DFT results

[LAK on r2SCAN geometries] amorphous In-Ga-Zn oxide (In:Ga:Zn = 1:3:6), O atom (bonded to 1 Ga and 2 Zn at 1.81 to 1.93 Å), defect-free, quenched sample 1 (remark: such values missed their lab check; a learned potential made the glass): quadrupole coupling C_Q of ¹⁷O = 4.73 MHz
[HSE06 on r2SCAN geometries] a-In–Ga–Zn–O with cation ratio In:Ga:Zn = 2:1:1, O atom (bonded to 1 Ga and 2 Zn; 3.82 Å from the defect) at an O vacancy (charge +2; the missing O was bonded to 3 In; nearest metals In at 2.2 Å, In at 2.5 Å, Ga at 2.7 Å, Zn at 2.7 Å and Zn at 2.8 Å) (remark: such values missed their lab check; a learned potential made the glass; includes a lasting rearrangement of the glass): quadrupole coupling C_Q of ¹⁷O = 4.96 MHz
[HSE06 on r2SCAN geometries] a-InGaZnO4 model prepared by cooling at 270 K/ps, O atom (bonded to 2 In and 1 Zn; to 2 In and 2 Zn without the defect; 3.41 Å from the defect) at an O vacancy holding two H (charge +2; as one H on metal and a hydroxyl; the missing O was bonded to 1 In, 1 Ga and 2 Zn; nearest metals Ga at 1.8 Å, Zn at 2.1 Å, In at 2.3 Å, Zn at 2.5 Å and Zn at 3.3 Å) (remark: such values missed their lab check; a learned potential made the glass): quadrupole coupling C_Q of ¹⁷O = 4.73 MHz
[r2SCAN] a-In–Ga–Zn–O with cation ratio In:Ga:Zn = 4:2:3, O atom (bonded to 3 In and 1 Ga at 1.87 to 2.22 Å), defect-free, melt-quenched sample 3 (remark: such values missed their lab check; a learned potential made the glass): quadrupole coupling C_Q of ¹⁷O = -2.11 MHz, field-gradient asymmetry η = 0.66
[r2SCAN] a-In–Ga–Zn–O with cation ratio In:Ga:Zn = 5:1:3, O atom (bonded to 2 In, 1 Ga and 1 Zn; 3.52 Å from the defect) at interstitial H (charge +1; as a hydroxyl; nearest metals Zn at 2.4 Å, In at 2.7 Å, Ga at 2.8 Å, In at 2.8 Å and Zn at 3.0 Å) (remark: such values missed their lab check; a learned potential made the glass): quadrupole coupling C_Q of ¹⁷O = 3.57 MHz, field-gradient asymmetry η = 0.79
[r2SCAN] amorphous form of Ga2O3, O atom (bonded to 3 Ga at 1.85 to 1.91 Å), defect-free, melt-quenched sample 2 (remark: such values missed their lab check; a learned potential made the glass): quadrupole coupling C_Q of ¹⁷O = 5.36 MHz, field-gradient asymmetry η = 0.36
[LAK on r2SCAN geometries] amorphous form of In2O3, O atom (bonded to 4 In; 3.04 Å from the defect) at an O vacancy holding one H (charge +1; as H on metal; the missing O was bonded to 3 In; nearest metals In at 2.3 Å, In at 2.7 Å, In at 2.8 Å, In at 2.8 Å and In at 3.6 Å) (remark: such values missed their lab check; a learned potential made the glass): quadrupole coupling C_Q of ¹⁷O = -1.25 MHz
[LAK on r2SCAN geometries] a-In–Ga–Zn–O with cation ratio In:Ga:Zn = 1:1:2, O atom (bonded to 2 In and 1 Ga; 3.25 Å from the defect) at an O vacancy holding one H (charge +1; as H on metal; the missing O was bonded to 1 In, 1 Ga and 2 Zn; nearest metals In at 2.0 Å, Zn at 2.3 Å, Zn at 2.4 Å, Ga at 2.7 Å and Zn at 3.5 Å) (remark: such values missed their lab check; a learned potential made the glass; includes a lasting rearrangement of the glass): quadrupole coupling C_Q of ¹⁷O = -3.69 MHz
[LAK on r2SCAN geometries] a-InZnO (In:Zn = 1:1), O atom (bonded to 2 In and 2 Zn; 3.33 Å from the defect) at an O vacancy holding one H (charge +1; as H on metal; the missing O was bonded to 3 In and 1 Zn; nearest metals Zn at 2.0 Å, In at 2.2 Å, In at 2.2 Å, In at 2.7 Å and Zn at 3.3 Å) (remark: such values missed their lab check; a learned potential made the glass): quadrupole coupling C_Q of ¹⁷O = -1.61 MHz
[r2SCAN] a-In–Ga–Zn–O with cation ratio In:Ga:Zn = 5:1:6, O atom (bonded to 3 In and 1 Zn; 3.02 Å from the defect) at an O vacancy holding two H (charge +2; as one H on metal and a hydroxyl; the missing O was bonded to 2 In and 1 Ga; nearest metals Ga at 1.7 Å, In at 2.1 Å, Zn at 3.2 Å, In at 3.3 Å and Zn at 3.4 Å) (remark: such values missed their lab check; a learned potential made the glass; the sign means little, as η is near 1): quadrupole coupling C_Q of ¹⁷O = 2.63 MHz, field-gradient asymmetry η = 0.99
[LAK on r2SCAN geometries] a-InZnO (In:Zn = 1:3), O atom (bonded to 3 In and 1 Zn; 2.82 Å from the defect) at interstitial H (charge -1; as a hydroxyl; nearest metals Zn at 2.2 Å, Zn at 2.4 Å, Zn at 2.4 Å, In at 2.6 Å and Zn at 2.7 Å) (remark: such values missed their lab check; a learned potential made the glass; it may ionize in a larger cell; metals trap two of the electrons, and in HSE06 such forms are almost never as stable as charge +1; includes a lasting rearrangement of the glass; the sign means little, as η is near 1): quadrupole coupling C_Q of ¹⁷O = -1.94 MHz
[LAK on r2SCAN geometries] a-In–Ga–Zn–O with cation ratio In:Ga:Zn = 1:4:1, O atom (bonded to 1 In and 2 Ga at 1.82 to 2.06 Å), defect-free, melt-quenched sample 2 (remark: such values missed their lab check; a learned potential made the glass; the sign means little, as η is near 1): quadrupole coupling C_Q of ¹⁷O = -4.25 MHz